AM05 gives Au₄InBi intermetallic [P6̄m2] (at a pressure of 8 GPa) a cell volume per atom of 18.9 Å^3/atom. GLLB-SC predicts that ilmenite cadmium metastannate has a computed minimum direct band gap of 2.994 eV. Experiment gives it a band gap of 3.07 eV (ilmenite). HSE predicts that NdGdV2O6 [P4/mmm] (remark: doubtful) has a magnetic moment of 1.40 μ_B/atom. GGA-PBE gives Ru₄Pt intermetallic [P3̄m1] (-2% (0001) biaxial strain) a density of states within about 0.2 eV of the Fermi energy of 0.909 states/eV per atom, a strain energy Es of 21.91 meV atom⁻¹ and an avg. in-plane stress (+ = tension) of -13.19 GPa.